DFT results

compound	space group	case	theory	remark	result
Ru₃Ga₂Al (100)	Cmmm	6.3 Å thick film	AM05	-	D(E) averaged from about 0.2 eV below to about 0.2 eV above E_F 1.032 states/eV per atom
Mg₈Au₂Cu₄AlGa	P2/m	-	HISS	doubtful: the cell and its end members may not have kept one structure	ΔE_mix vs. R-3m Mg₄AuCu₂Ga and R-3m Mg₄AuCu₂Al -0.527 meV/atom